crystal  symmetry  system  method  remark  electron affinity [eV]
Ge4Te3Se  -  sheet  PBE  -  3.38
ZrSn3Se8  P-3m1  sheet, 2 layers  LAK  -  5.60
chalcopyrite zinc silicon arsenide  I-42d, No. 122  (110)-oriented surface, 4.0 Å slab  PBEsol  -  4.36
hexagonal-diamond germanium  P63/mmc, No. 194  (11-20)-oriented surface, 4.0 Å slab, dangling bonds saturated with H  PBE  -  2.77
AlBN2  R3m, No. 160  (11-20)-oriented surface, 8.5 Å slab  r²SCAN  -  2.20
hafnon (hafnium silicate)  -  (110)-oriented surface, 4.7 Å slab  PBE  -  3.89
CdHgSTe  R3m  (11-20) surface, 6.6 Å film  PBE+D3  -  4.14
Cs2PdF6  Fm-3m, No. 225  (110)-oriented surface, 9.5 Å slab  r²SCAN  -  5.03
Ga3Te2Se  -  sheet  PBE+D4  doubtful  3.37
CuPt-ordered InAs0.5Sb0.5  -  (11-20)-oriented surface, 8.8 Å slab  PBE+D3(BJ)  -  3.86
zabuyelite (lithium carbonate)  C2/c, No. 15  (001)-oriented surface, 11.2 Å slab  PBEsol  -  1.05
BaLaGaO4  I4mm, No. 107  (100)-oriented surface, 6.0 Å slab  PBE  -  2.73